a free-standing slab model of the (101) surface of polar orthorhombic Pmn2_1 HfO$_{2}$ containing 4 cation layers (indexed on a 3.4 × 5.1 × 3.8 Å cell, bare, faces named by its polarization as cut) was studied in one-shot HSE06 on r2SCAN+rVV10 orbitals and geometries (remark: not checked against measurements), where its E(parent bulk) − E(monoclinic P21/c bulk) equals 136.2 meV per cation.